Calculated properties

With r²SCAN, we obtain for cubic Y2AgAu (Fm-3m) a computed band gap with spin-orbit coupling of 0.00 eV.

With r²SCAN, we obtain for orthorhombic Bi2HgPuO8 (Cmmm) a computed band gap with spin-orbit coupling of 0.00 eV.

With r²SCAN, we obtain for hexagonal Hf6CrAs2 (P-62m) a computed band gap with spin-orbit coupling of 0.00 eV.

With r²SCAN, we obtain for MnPd2Pt (P4/mmm) a computed band gap with spin-orbit coupling of 0.00 eV.